{"compound": "monoclinic HfO2", "space_group": "P2_1/c", "system": "Co-for-Hf substitution, charge +1, spin 1, about C1 symmetry, nucleus: Co with 6 O at 1.83 to 2.06 Å, part of the defect and with the most spin", "method": "DD-PBE0 on HSE06 geometries", "remark": "transition-metal guests' couplings missed their lab check; a lower, rearranged state exists; the ground state is unsure; the orbital term is left out, and may be large", "isotropic ⁵⁹Co hyperfine coupling a [MHz]": -68.5, "axial ⁵⁹Co hyperfine coupling b (A∥ = a + 2b) [MHz]": 60.1}